Simulation summary

- CuRhTi (C2/c, #15): r2SCAN+SOC density of states within about 0.2 eV of the Fermi energy 0.447 states/eV per atom